Crystal & System & Functional & Remark & Result \\
\hline
aqueous SiH(GeH₃)F-GeH₃ + HF reaction (Si–Ge cleavage, SiGe cluster model) & 3 further explicit waters, etchant at 1 mol/L, associative path & LC-ωPBE-D3(BJ)/SMD//B3LYP-D4 & this method missed its lab check; the change with temperature is unreliable; ωB97M-V's barriers for Ge and SiGe are far above those from measured etch rates & log10 of the reaction rate per bond in 1/s from the Eyring equation at 80 °C with 1 M etchant -1.7 \\
the aqueous cleavage of the Si-O bond of Si(OSiH3)F2-OSiH3 (a cluster model of SiO2) by F⁻ & 2 further explicit waters, etchant at 1 mol/L, associative path & PBE0-D3(BJ)/SMD//B3LYP-D4 & this method missed its lab check; the change with temperature is unreliable & log10 of the reaction rate per bond in 1/s from the Eyring equation at 80 °C with 1 M etchant 3.3 \\
aqueous cleavage of the Si-C bond of Si(OH)2-CH2 in the ring Si(OH)2CH2(SiH2CH2) (a cluster model of SiC or SiCO) by HF2⁻ & 3 further explicit waters, etchant at 1 mol/L, associative path & PBE0-D3(BJ)/SMD//B3LYP-D4 & this method missed its lab check; the change with temperature is unreliable & log10 of the reaction rate per bond in 1/s from the Eyring equation at 80 °C with 1 M etchant -0.6 \\
the aqueous cleavage of the Ge-Si bond of GeH2(OH)-SiH3 (a cluster model of SiGe) by HF2⁻ with NH4⁺ & 3 further explicit waters, etchant at 1 mol/L, its parts already together, direct path with no adduct & r2SCAN-D4/SMD//B3LYP-D4 & this method missed its lab check; the change with temperature is unreliable; ωB97M-V's barriers for Ge and SiGe are far above those from measured etch rates & lg(k/s⁻¹) per bond from Eyring theory at 80 °C and c(preassociated etchant) = 1 mol/L -9.7 \\
Si-N bond breaking by H2O (aqueous, Si3N4 cluster model Si(NH₂)₂(OH)-NHSiH₃) & 6 further explicit waters, in pure water, associative path & LC-ωPBE-D3(BJ)/SMD//B3LYP-D4 & this method missed its lab check; the change with temperature is unreliable; ωB97M-V's Si-N barriers are far below those from measured etch rates & log10 of the Eyring rate constant per bond (s⁻¹) in pure water at 80 °C 4.4; log10 of the Eyring rate constant per bond (s⁻¹) in pure water at 160 °C 4.0 \\
reaction of the H₂PO₄⁻ anion with Si(CH₃)₂(NH₂)–NHSiH₃ (model compound for SiCN) that cleaves the Si–N linkage in water & 3 further explicit waters, etchant at 1 mol/L, associative path & ωB97M-V/C-PCM//B3LYP-D4 & this method missed its lab check; the change with temperature is unreliable; ωB97M-V's Si-N barriers are far below those from measured etch rates & log10 of the reaction rate per bond in 1/s from the Eyring equation at 80 °C with 1 M etchant 2.1; log10 of the reaction rate per bond in 1/s from the Eyring equation at 160 °C with 1 M etchant 2.3 \\
the aqueous cleavage of the Si-Si bond of SiH(SiH3)2-SiH3 (a cluster model of silicon) by HF2⁻ & 6 further explicit waters, etchant at 1 mol/L, associative path & LC-ωPBE-D3(BJ)/SMD//B3LYP-D4 & this method missed its lab check; the change with temperature is unreliable; rough, as its top isn't a saddle & log10 of the reaction rate per bond in 1/s from the Eyring equation at 80 °C with 1 M etchant -9.7 \\
the aqueous cleavage of the Si-Sb bond of Si(OH)3-SbH2 (a cluster model of antimony-doped silicon) by HF2⁻ & 3 further explicit waters, etchant at 1 mol/L, associative path & PBE0-D3(BJ)/SMD//B3LYP-D4 & this method missed its lab check; the change with temperature is unreliable & log10 of the reaction rate per bond in 1/s from the Eyring equation at 80 °C with 1 M etchant 2.7 \\
scission of the silicon–oxygen bond of Si(OH)₃-OB(OH)₂, a cluster model of borosilicate glass, by HF₂⁻ accompanied by NH₄⁺ in water & 3 further explicit waters, etchant at 1 mol/L, its parts already together, associative path & r2SCAN-D4/SMD//B3LYP-D4 & this method missed its lab check; the change with temperature is unreliable & lg(k/s⁻¹) per bond from Eyring theory at 80 °C and c(preassociated etchant) = 1 mol/L 6.0 \\
aqueous cleavage of the Si-Ge bond of SiH2-Ge on an edge of a ten-atom cage cut from silicon and capped with H, as on a (100) face, with Si elsewhere (a cluster model of SiGe) by OH⁻ & 3 further explicit waters, etchant at 1 mol/L, direct path with no adduct & LC-ωPBE-D3(BJ)/SMD//B3LYP-D4 & this method missed its lab check; the change with temperature is unreliable; ωB97M-V's barriers for Ge and SiGe are far above those from measured etch rates & log10 of the reaction rate per bond in 1/s from the Eyring equation at 80 °C with 1 M etchant 2.5 \\
Si–O bond cleavage in Si(OH)₂F-OH by H2O in the aqueous phase & 3 further explicit waters, in pure water, associative path & ωB97M-V/C-PCM//B3LYP-D4 & this method missed its lab check; the change with temperature is unreliable & log10 of the Eyring rate constant per bond (s⁻¹) in pure water at 80 °C 1.4; log10 of the Eyring rate constant per bond (s⁻¹) in pure water at 160 °C 1.7 \\
the aqueous cleavage of the Si-Si bond of SiH2(NH2)-SiH3 (a cluster model of silicon-rich nitride) by OH⁻ & 3 further explicit waters, etchant at 1 mol/L, associative path & PBE0-D3(BJ)/SMD//B3LYP-D4 & this method missed its lab check; the change with temperature is unreliable & log10 of the reaction rate per bond in 1/s from the Eyring equation at 80 °C with 1 M etchant 5.8 \\
reaction in water in which H₂O₂ oxidizes the Si–H bond of SiH(SiH₃)₂–H (a molecular model of silicon) & 4 further explicit waters, etchant at 1 mol/L, multistep oxidation & DLPNO-CCSD(T)/CBS//B3LYP-D4 plus ωB97M-V/SMD solvation & this method missed its lab check; the change with temperature is unreliable & log10 of the reaction rate per bond in 1/s from the Eyring equation at 80 °C with 1 M etchant -10.0 \\
aqueous SiF₃-OSi(OH)₃ + HF reaction (Si–O cleavage, SiO₂ cluster model) & 4 further explicit waters, etchant at 1 mol/L, associative path & r2SCAN-D4/SMD//B3LYP-D4 & this method missed its lab check; the change with temperature is unreliable & log10 of the reaction rate per bond in 1/s from the Eyring equation at 80 °C with 1 M etchant 8.9 \\
cleavage of the Ge–Ge bond in the Ge cluster model Ge(GeH₃)(OH)₂-GeH₃ by aqueous OH⁻ & 4 further explicit waters, etchant at 1 mol/L, associative path & r2SCAN-D4/SMD//B3LYP-D4 & this method missed its lab check; the change with temperature is unreliable; ωB97M-V's barriers for Ge and SiGe are far above those from measured etch rates & log10 of the reaction rate per bond in 1/s from the Eyring equation at 80 °C with 1 M etchant 3.3 \\
the aqueous oxidation of the Si-P bond of SiH2(OH)-PH2 (a cluster model of phosphorus-doped silicon) by ClO⁻ & 3 further explicit waters, etchant at 1 mol/L, multistep oxidation & r2SCAN-D4/SMD//B3LYP-D4 & this method missed its lab check; the change with temperature is unreliable; only the oxidant's O transfer was searched, and its Cl transfer may be much faster & log10 of the reaction rate per bond in 1/s from the Eyring equation at 80 °C with 1 M etchant 6.7 \\
Si-N bond breaking by H2O (aqueous, Si3N4 cluster model SiF₃-NHSiH₃) & 1 further explicit water, in pure water, associative path & r2SCAN-D4/SMD//B3LYP-D4 & this method missed its lab check; the change with temperature is unreliable; ωB97M-V's Si-N barriers are far below those from measured etch rates & log10 of the Eyring rate constant per bond (s⁻¹) in pure water at 80 °C 4.4; log10 of the Eyring rate constant per bond (s⁻¹) in pure water at 160 °C 4.3 \\
the aqueous cleavage of the Cd-Se bond of Cd(OH)(H2O)2-SeH (a cluster model of CdSe) by OH⁻ & 3 further explicit waters, etchant at 1 mol/L, hydrolysis & LC-ωPBE-D3(BJ)/SMD//B3LYP-D4 & this method missed its lab check; the change with temperature is unreliable; the metal has fewer neighbors than in many solids, so may react far more easily than its film; the metal may hold too few waters; ωB97M-V's barriers on metals are below measured ones & log10 of the reaction rate per bond in 1/s from the Eyring equation at 80 °C with 1 M etchant 4.4 \\
aqueous cleavage of the Zn-O bond of Zn(OH)(H2O)2-OSn(OH)3 (a cluster model of an oxide of In, Ga, Zn or Sn, such as IGZO or ITO) by water & 3 further explicit waters, in pure water, hydrolysis & LC-ωPBE-D3(BJ)/SMD//B3LYP-D4 & this method missed its lab check; the change with temperature is unreliable; the metal has fewer neighbors than in many solids, so may react far more easily than its film; the metal may hold too few waters; ωB97M-V's barriers on metals are below measured ones; forms with a further bridge, which can be much lower, were left out & log10 of the Eyring rate constant per bond (s⁻¹) in pure water at 80 °C 7.9; log10 of the Eyring rate constant per bond (s⁻¹) in pure water at 160 °C 8.9 \\
reaction of the HF₂⁻ anion with Hf(OH)₃–OHf(OH)₃ (model compound for HfO₂) that cleaves the Hf–O linkage in water & 4 further explicit waters, etchant at 1 mol/L, a path on which the metal first binds the new group & r2SCAN-D4/SMD//B3LYP-D4 & this method missed its lab check; the change with temperature is unreliable; the metal has fewer neighbors than in many solids, so may react far more easily than its film; the metal may hold too few waters; ωB97M-V's barriers on metals are below measured ones; forms with a further bridge, which can be much lower, were left out & log10 of the reaction rate per bond in 1/s from the Eyring equation at 80 °C with 1 M etchant 5.3 \\
Si–O bond scission in aqueous Si(OH)₃-OSi(OH)₂F, a molecular model of SiO₂, by H2O with the aid of H₃PO₄ & 3 further explicit waters, etchant at 1 mol/L, associative path & LC-ωPBE-D3(BJ)/SMD//B3LYP-D4 & this method missed its lab check; the change with temperature is unreliable & log10 of the reaction rate per bond in 1/s from the Eyring equation at 80 °C with 1 M etchant 1.4; log10 of the reaction rate per bond in 1/s from the Eyring equation at 160 °C with 1 M etchant 1.3 \\
reaction of Si(SiH₃)F₂-H with H₃O⁺ in water that cleaves the Si-H bond by acid hydrolysis (cluster model of silicon) & 3 further explicit waters, etchant at 1 mol/L, associative path & LC-ωPBE-D3(BJ)/SMD//B3LYP-D4 & this method missed its lab check; the change with temperature is unreliable; probably too high, as the hydronium must stay beside the bond & log10 of the reaction rate per bond in 1/s from the Eyring equation at 80 °C with 1 M etchant -3.8; log10 of the reaction rate per bond in 1/s from the Eyring equation at 160 °C with 1 M etchant -2.6 \\
F⁻-mediated aqueous Si-O bond scission in SiH(CH₃)₂-OSiH₃, modelling a silylated oxide or a low-k film & 3 further explicit waters, etchant at 1 mol/L, associative path & r2SCAN-D4/SMD//B3LYP-D4 & this method missed its lab check; the change with temperature is unreliable & log10 of the reaction rate per bond in 1/s from the Eyring equation at 80 °C with 1 M etchant 1.7 \\
aqueous cleavage of the Si-O bond of Si(OH)3-OAs(OH)2 (a cluster model of arsenic-doped oxide) by HF2⁻ with NH4⁺ & 3 further explicit waters, etchant at 1 mol/L, its parts already together, associative path & ωB97M-V/C-PCM//B3LYP-D4 & this method missed its lab check; the change with temperature is unreliable & lg(k/s⁻¹) per bond from Eyring theory at 80 °C and c(preassociated etchant) = 1 mol/L 4.3 \\